Compound, Case, Method, Remark, Result
"Rh/Re/Rh via interface, fcc Rh(111) on both sides, with 4 atomic planes of hcp Re(0001)", "aligned leads, parallel close-packed directions, layers given bottom to top and strained no more than 1.7%", r2SCAN meta-GGA, an idealized interface; a lower structure may exist, "Q_Bader/A of the lower Rh -3.0 e/nm²; net charge per unit area of the Re from Bader analysis 6.0 e/nm²; Bader charge transfer per unit area, top Rh (positive when this Rh donates electrons) -3.0 e/nm²"
non-symmetric 47° grain boundary on (1̄ 0 1)_1/(0 0 1̄)_2 in NiSi of the MnP type, -, RPBE, not checked against measurements; may depend on the cell's size, GB energy 0.68 J/m2
"β-Si₃N₄(101̄0) after exchange of 4.5 N/nm² for Cl at a Cl:N ratio of 3:1, starting from the bare surface", "reaction N(surface) + 3 HCl(g) → 3 Cl(surface) + NH3(g), surface area of 1.32 nm² per cell", HSE06//r2SCAN+rVV10, "not checked against measurements; a rebuilt layer, which a real surface needn't reach", average reaction energy from zero to this coverage -3.92 eV; mean reaction energy between 3.0 nm⁻² and this coverage -3.80 eV
gas-phase reaction Hf(NMe2)3(OSiH3) → Hf(NMe2)3 + OSiH3, -, a collision-limit estimate on CCSD(T)//PBE0-D3(BJ), not checked against measurements, upper bound on log10(k∞/s⁻¹) at 200 °C -47.5; upper bound on log10(k∞/s⁻¹) at 300 °C -35.9; upper bound on log10(k∞/s⁻¹) at 400 °C -27.7